Simulation summary

compound; case; method; remark; ⁶⁷Zn quadrupole coupling C_Q (eQV_zz/h) [MHz]
amorphous InGaZnO4 of low density (4.75 g/cm³); "Zn atom (bonded to 4 O; 3.38 Å from the defect) at an O vacancy holding one H (charge +1; as H on metal; the missing O was bonded to 3 In; nearest metals In at 1.9 Å, In at 2.1 Å, In at 2.1 Å, Zn at 3.2 Å and Zn at 3.4 Å)"; LAK on r2SCAN geometries; "such values missed their lab check; a learned potential made the glass"; 36.8